DFT results

[r²SCAN] ScSbS in P4/nmm, +3% uniaxial strain along [001]: a-axis lattice constant = 3.976 Å, unit-cell edge length c = 8.460 Å, density = 4.936 g/cm^3, average nearest-neighbour interatomic distance = 2.664 Å, shortest Sc–neighbor distance in the first coordination shell = 2.590 Å, longest Sc–X distance (X = first-shell neighbor) = 3.321 Å